Computed values

Formula & Space group & System & Theory & Average DOS within approximately ±0.2 eV of the Fermi level [states/eV per atom] & E(ε) − E(0) [meV per atom] & Direction-averaged in-plane stress σ$_{ip}$ (positive for tension) [GPa] \\
\hline
La$_{3}$B$_{2}$C$_{2}$N$_{2}$ & C2/m & -1% biaxial strain in the (100) plane & r2SCAN & 0.218 & 2.087 & -1.981 \\